DFT results

We ran r2SCAN on AgIr3O8 (C2/m) and found that its net magnetization is 0.00 μB/atom. We ran DD-RSH-CAM with spin-orbit coupling on orthorhombic barium orthosilicate and found that its calculated DD-RSH-CAM direct–fundamental gap difference Eg,dir − Eg is 0.00 eV. When Rb2AuAl5Sb6 (P-4m2) is calculated with r2SCAN, the E_f is -0.28 eV atom⁻¹. We ran r2SCAN on ScHf4MoTc2O (P4/mmm) and found that its bulk elastic modulus is 169 GPa. We ran r2SCAN on Gd2Hf2O7 (Fd-3m) and found that its shear elastic modulus is 101 GPa and its Young modulus is 257 GPa. We ran r2SCAN on Ti3MoC4 (P63/mmc) and found that its ρ is 5.91 g cm⁻³, its E_hull (compound itself excluded from the hull) is -1 meV atom⁻¹, its cohesive energy of the solid is 7.08 eV atom⁻¹ and its D(EF) is 0.06 per eV per atom. When AgPdAuO4 (Pmc21) is calculated with HSE06, the calculated energy band gap is 0.93 eV. When tetragonal BiOI (P4/nmm) is calculated with r2SCAN, the ρ is 7.58 g cm⁻³, the E_hull (compound itself excluded from the hull) is -26 meV atom⁻¹ and the cohesive energy of the solid is 3.17 eV atom⁻¹. As measured, BiOI (P4/nmm) has a density of 7.922 g/cm³.